Computed values

Formula; Space group; Case; Functional; Remark; Result
GdSeO3Cl; Pnma; -; HSE06; -; net magnetization 1.17 μB/atom
Ti6IrCo; I4/mmm; -; PET-OMat-S (machine-learned potential); -; min. optical phonon freq. at Γ (imag. as negative) 126.7 cm-1
Mn3Si; Fm-3m; point defect Rh_Si, 12.5% Rh substitution; PBEsol; doubtful; "electronic DOS in a window of about ±0.4 eV centered on the Fermi energy 1.038 states/eV per atom; spin polarisation of the electronic states near the Fermi level 51.74 %; M_tot per cell 8.192 Bohr magnetons; maximum site-projected spin moment 2.097 Bohr magnetons"
Nb5WMn4; P4/mmm; (101) surface plane, 12.0 Å slab; vdW-DF2; -; net magnetization 0.32 μB/atom
InGaAl2N4; Amm2; point defect As_N (next to 2 Al and 2 Ga), 1/32 substitution; HSE06; -; "calculated largest energy gap near the Fermi level 2.526 eV; calculated occupied-unoccupied gap 2.526 eV"
Ti4PdCu; P2/m; -; MACE-MPA-0 (machine-learned potential); -; cell volume per atom 15.7 A^3/atom
RuCu8Al3; P3m1; neutral point defect V_Al (next to 13 Cu and 1 Ru), 48-atom simulation cell, with respect to the elemental phases; PBEsol; -; energy of formation 2.11 eV
K2PtH4; P42/mnm; (100) surface plane, 8.3 Å slab; PET-MAD-S 1.6+D3(BJ) (machine-learned potential); -; surface energy 0.35 J m⁻²
Nb2TaVGe4Sb4; I4mm; -; r2SCAN; -; cell volume per atom 18.7 A^3/atom
Sc2SnN; -; (11-20)-oriented slab, around 10 Å in thickness, indices relative to the ordered structure's axes; r2SCAN; -; work function φ 3.08 eV
tetragonal rutile VO2; -; (101) surface plane, 4.8 Å slab; HSEsol; -; net magnetization 0.33 μB/atom
CoNiGe; P-62m; (10-10) surface, 11.4 Å film; r2SCAN+rVV10; doubtful: it includes the strain energy of another functional's geometry; surface energy 1.73 J m⁻²
La4Si2Sb; I-42d; -; r2SCAN; -; "a 9.494 angstrom; unit cell dimension c 9.437 angstrom"
In6P2As3Sb; Pmm2; -; PBEsol; -; bulk modulus B 56 GPa
MgYCu2; Fm-3m; (110) surface plane, 11.6 Å slab; HSE06; doubtful: it includes the strain energy of another functional's geometry; surface energy 1.07 J m⁻²
Ca3ZnAl3Sn2; P-62m; (10-10) surface, 18.8 Å film; PBEsol; -; electronic DOS in a window of about ±0.2 eV centered on the Fermi energy 0.420 states/eV per atom
In5AsSb4; Cm; neutral point defect In_Sb (site 3 of 4), supercell of 30 atoms; LDA; -; calculated occupied-unoccupied gap 0.000 eV
ZrICl; C2/m; free-standing 2D crystal, layer count 1; rVV10; -; heat of formation -1.44 eV per atom
LiC2HO2; P-1; (010) surface plane, 4.7 Å slab; HSE12; -; ionization potential (IP) 7.37 eV
Sc4Zr5; I4/mmm; -; r2SCAN+D3(BJ)+SOC; doubtful: it includes the strain energy of another functional's geometry; heat of formation 0.03 eV per atom
Ta3Al; Cmcm; (001) surface plane, 9.3 Å slab; r2SCAN; -; work function φ 4.88 eV
NbW3Si8; P4/mmm; point defect As_Si (site 4 of 4), 1/32 substitution; PBEsol; -; ΔE_sub 0.32 eV
VN; I41md; (110) surface, 6.6 Å film; LDA; doubtful: it includes the strain energy of another functional's geometry; surface energy 3.81 J m⁻²
Li4Cd2Si2SeS5Te2; P1; -; EV93; -; mh* (harmonic average over directions) 1.081 m₀